Q: What does PBEsol give for the (001) surface of ZrO2 (Pnma) (4.8 Å film)?
A: The surface energy is 0.8 J/m².
As measured, ZrO2 (monoclinic, P21/c) has a mean surface energy of 3.4 J/m² (surface enthalpy, anhydrous surface, averaged over facets, calorimetry on nanoparticles).

Task: estimate the MACE-MPA-0 (machine-learned potential) result for the (100) facet of CaMnSi (P4/nmm) (9.7 Å thick film).
Answer: surface energy 1.1 J/m²

Q: What does MACE-MPA-0 (machine-learned potential) give for the (010) facet of W2MoGeSi5 (Cm) (9.1 Å thick film)?
A: The surface energy is 1.8 J/m².

Q: What does LDA give for the (11-20) facet of SnCSi6 (R3m) (7.5 Å thick film) (remark: doubtful: it includes the strain energy of another functional's geometry)?
A: The surface energy is 1.0 J/m².